First-principles data

[harmonic transition-state theory on RPBE//rev-vdW-DF2] reaction Ru(acac)2(CO)2* → Ru(CH3C(O)CHC(CH2)O)(acac)(CO)2* + H* on Ru(0001) precovered with 5.0 H per nm², 1.59 nm² cell, acac: acetylacetonate (remark: the search may have missed a lower arrangement of the layer; any barrier to entering the layer is left out; may be too fast, as any rise to the separated fragments isn't counted): log10 of the reactive uptake coefficient at 300 °C, excluding site blocking by the layer = -14.4
[harmonic transition-state theory on rev-vdW-DF2] reaction Cu(hfac)2* → Cu(CF3C(O)CC(CF3)O)(hfac)* + H* on Al-terminated θ-CuAl2(001) precovered with 2.7 CH3 per nm², 1.83 nm² cell, hfac: hexafluoroacetylacetonate (remark: this method missed its lab check on clean surfaces' barriers; the barrier may be too high, as the path starts above the reactants' lowest state; the surface itself rearranges; may be too fast, as any rise to the separated fragments isn't counted): log10 of the reactive uptake coefficient at 300 °C, excluding site blocking by the layer = 0.0
[harmonic transition-state theory on rev-vdW-DF2] *HCOOH → *HCOO + *H on Rh(111) predosed with carbon to 4.0 atoms nm⁻², periodic surface cell of 1.01 square nanometres (remark: this method missed its lab check on clean surfaces' barriers; any barrier to entering the layer is left out): log10 of the reactive uptake coefficient at 300 °C, excluding site blocking by the layer = -1.6
[harmonic transition-state theory on r²SCAN+rVV10//rev-vdW-DF2] CO2* → CO* + O* on Mo(110) precovered with 10.7 O/nm², periodic surface cell of 1.12 square nanometres (remark: the same calculation in rev-vdW-DF2 missed its lab check on clean surfaces' barriers; the layer has a lower arrangement that the search missed; any barrier to entering the layer is left out): log10 of the reactive uptake coefficient at 300 °C, excluding site blocking by the layer = -0.3
[harmonic transition-state theory on RPBE//rev-vdW-DF2] surface reaction SiH2Br2(a) → SiHBr2(a) + H(a) on the Si termination of hexagonal MoSi2(10-11) (remark: the saddle is mainly another motion than the bond's breaking; further bonds break past the saddle): base-10 logarithm of the reactive sticking coefficient at 300 °C = -9.4